{"compound": "SeS3", "space_group": "P1", "method": "HSE06+D3", "highest zone-centre vibration of the computed cell [cm⁻¹]": 509.8, "energy of mixing from S and Se in the C2221 structure [meV/atom]": 19.26}
{"compound": "tin monoselenide (SnSe)", "space_group": "I4/m", "method": "rVV10", "highest zone-centre vibration of the computed cell [cm⁻¹]": 188.4}
{"compound": "AlInSe4", "space_group": "C2/m", "method": "PET-OMat-S+D3(BJ) (machine-learned potential)", "highest zone-centre vibration of the computed cell [cm⁻¹]": 328.9}
{"compound": "Ba3ZnO4", "space_group": "Cmmm", "method": "LDA", "highest zone-centre vibration of the computed cell [cm⁻¹]": 477.1}
{"compound": "CuAgHgSnS4", "space_group": "I-4", "method": "LDA", "highest zone-centre vibration of the computed cell [cm⁻¹]": 334.0, "energy of mixing from Cu2HgSnS4 and Ag2HgSnS4 in the I-42m structure [meV/atom]": -3.801}
{"compound": "Ga4AsN3", "space_group": "P-43m", "method": "GGA-PBEsol", "highest zone-centre vibration of the computed cell [cm⁻¹]": 518.5, "energy of mixing from GaAs and GaN in the F-43m structure [meV/atom]": 290.6}
{"compound": "Mg6SSe2Te3", "space_group": "Pm", "method": "r²SCAN", "highest zone-centre vibration of the computed cell [cm⁻¹]": 330.3}
{"compound": "OsAlCl6", "space_group": "R-3m", "method": "r²SCAN", "remark": "not the ground state; doubtful: the run may have ended in a false, metastable or unconverged electronic or spin state", "highest zone-centre vibration of the computed cell [cm⁻¹]": 433.8}
{"compound": "CdZnAl3InO8", "space_group": "Cm", "method": "HSE06", "highest zone-centre vibration of the computed cell [cm⁻¹]": 788.4, "energy of mixing from CdZnIn4O8 and CdZnAl4O8 in the R3m structure [meV/atom]": 56.97}
{"compound": "TaNbNi", "space_group": "P4/nmm", "method": "r²SCAN", "remark": "doubtful: the k-mesh, or the interpolation on it, may be too coarse", "highest zone-centre vibration of the computed cell [cm⁻¹]": 241.0}
{"compound": "Ag2Ga2TeSe3", "space_group": "C2", "method": "GGA-PBEsol", "highest zone-centre vibration of the computed cell [cm⁻¹]": 232.0}
{"compound": "Mo3WO8", "space_group": "Pm-3m", "method": "r²SCAN", "remark": "doubtful: the cells may be in different spin or electronic states, so their differences needn't come from the stated change", "highest zone-centre vibration of the computed cell [cm⁻¹]": 693.9}
{"compound": "Ag2LiAsTe2Se2", "space_group": "C2", "method": "GGA-PBEsol", "highest zone-centre vibration of the computed cell [cm⁻¹]": 416.5, "energy of mixing from Ag2LiAsSe4 and Ag2LiAsTe4 in the I-4 structure [meV/atom]": 6.207}
{"compound": "Bi2Te5", "space_group": "C2/m", "method": "MACE-MPA-0+D3(BJ) (machine-learned potential)", "remark": "doubtful: it relaxed to a cell whose proportions differ from the given one's by over 8%", "highest zone-centre vibration of the computed cell [cm⁻¹]": 127.7}
{"compound": "Ag2GeTe2S", "space_group": "Cmc21", "method": "LDA", "highest zone-centre vibration of the computed cell [cm⁻¹]": 311.5}
{"compound": "CsKRb3F5", "space_group": "Cm", "method": "r²SCAN", "highest zone-centre vibration of the computed cell [cm⁻¹]": 240.0, "energy of mixing from CsRb4F5 and CsK4F5 in the C2/m structure [meV/atom]": 2.379}
{"compound": "AgCNTe", "space_group": "Cm", "method": "HSE06", "highest zone-centre vibration of the computed cell [cm⁻¹]": 2265}
{"compound": "Ba3La4O9", "space_group": "R3", "method": "r²SCAN", "highest zone-centre vibration of the computed cell [cm⁻¹]": 594.8}
{"compound": "Cs2MgPbSeS3", "space_group": "Cm", "method": "HSE06", "highest zone-centre vibration of the computed cell [cm⁻¹]": 325.8, "energy of mixing from Cs2MgPbSe4 and Cs2MgPbS4 in the I-42m structure [meV/atom]": 2.035}
{"compound": "HgTl2Cl2", "space_group": "I4/mmm", "method": "r²SCAN", "highest zone-centre vibration of the computed cell [cm⁻¹]": 182.3}
{"compound": "Hg2Mg3ZnS6", "space_group": "Cm", "method": "HSE06", "highest zone-centre vibration of the computed cell [cm⁻¹]": 361.1, "energy of mixing from HgZn2S3 and HgMg2S3 in the R3m structure [meV/atom]": 2.908}
{"compound": "Sr2BiSbO6", "space_group": "C2/m", "method": "HSE06", "highest zone-centre vibration of the computed cell [cm⁻¹]": 699.0}
{"compound": "MoWN4", "space_group": "Pmm2", "method": "r²SCAN", "highest zone-centre vibration of the computed cell [cm⁻¹]": 1086, "energy of mixing from MoN2 and WN2 in the P-6m2 structure [meV/atom]": -1.708}
{"compound": "RbAuC2", "space_group": "P42/mmc", "method": "GGA-PBEsol", "highest zone-centre vibration of the computed cell [cm⁻¹]": 2001}
{"compound": "Pb2SiC3", "space_group": "P3m1", "method": "HSE03", "highest zone-centre vibration of the computed cell [cm⁻¹]": 921.1}
{"compound": "La2CuAuZn4SnGe", "space_group": "Amm2", "method": "PET-OMAD-S (machine-learned potential)", "highest zone-centre vibration of the computed cell [cm⁻¹]": 247.7, "energy of mixing from La2CuAuZn4Ge2 and La2CuAuZn4Sn2 in the Amm2 structure [meV/atom]": -0.712}
{"compound": "SrCaRh3Mg", "space_group": "R3m", "method": "GGA-PBEsol", "highest zone-centre vibration of the computed cell [cm⁻¹]": 329.8, "energy of mixing from Ca2Rh3Mg and Sr2Rh3Mg in the R-3m structure [meV/atom]": 7.875}
{"compound": "W2Te3Se", "space_group": "Cm", "method": "r²SCAN+rVV10", "highest zone-centre vibration of the computed cell [cm⁻¹]": 267.0, "energy of mixing from WSe2 and WTe2 in the P63/mmc structure [meV/atom]": 16.30}
{"compound": "Li4Sr3Sn2N6", "space_group": "C2/m", "method": "HSE06", "highest zone-centre vibration of the computed cell [cm⁻¹]": 720.2}
{"compound": "GeSeSO8", "space_group": "Cm", "method": "r²SCAN+D3(BJ)", "highest zone-centre vibration of the computed cell [cm⁻¹]": 1377, "energy of mixing from GeS2O8 and GeSe2O8 in the C2/m structure [meV/atom]": 2.523}
{"compound": "CsRbCdZnF6", "space_group": "F-43m", "method": "AM05", "highest zone-centre vibration of the computed cell [cm⁻¹]": 456.6, "energy of mixing from Rb2CdZnF6 and Cs2CdZnF6 in the Fm-3m structure [meV/atom]": 1.842}
{"compound": "silicon ditelluride (SiTe2)", "space_group": "Ibam", "method": "LDA", "highest zone-centre vibration of the computed cell [cm⁻¹]": 399.2}